{"formula": "Li2CdGeSe4", "sg": "I-42m, #121", "xc": "PET-OMat-S (machine-learned potential)", "lowest optical phonon at the zone centre (negative if imaginary) [cm⁻¹]": -117.8}
{"formula": "Zr4Fe2Pt2Bi3Sb", "sg": "C2, #5", "xc": "DFT-PBEsol", "lowest optical phonon at the zone centre (negative if imaginary) [cm⁻¹]": 78.98}